Simulation summary

Calculations on the cesium scandium tin chloride CsScSn2Cl8 (#147) with r2SCAN+rVV10 yield an avg. Bader charge (Cs) of 0.89 e, an avg. Bader charge (Sc) of 2.00 e, an avg. Bader charge (Sn) of 1.33 e and an avg. Bader charge (Cl) of -0.69 e.
With r2SCAN, we obtain for intermetallic Nb2V5Mo4 (#2) a Nb 4d projected DOS at the Fermi level (states/eV per Nb atom) of 0.71, a V 3d projected DOS at the Fermi level (states/eV per V atom) of 1.18 and a Mo 4d projected DOS at the Fermi level (states/eV per Mo atom) of 0.49.
With r2SCAN, we obtain for the barium rhodium silicide BaRh2Si (#59) a color coordinate L* of 76, an a* value of -2, a yellowness (b*) of 4 and a C*_ab of 5.
Calculations on intermetallic NiRu2Ga3 (#123) with r2SCAN yield a shear modulus of 94.7 GPa, an elastic modulus of 246 GPa, a transverse contraction ratio of 0.30, a ρ of 9.99 g/cm³, an incompressibility K of 205 GPa and a universal anisotropy factor A_U of 0.09.